First-principles data

DFT (r2SCAN) predicts that TaNS (Pmmn, No. 59) has a high-frequency relative permittivity of 8.84, a lowest zone-center optical phonon frequency of 58 cm⁻¹, a frequency of the highest optical mode at the Γ point (LO–TO splitting included) of 747 cm⁻¹ and an average frequency of the IR-active modes of 153 cm⁻¹.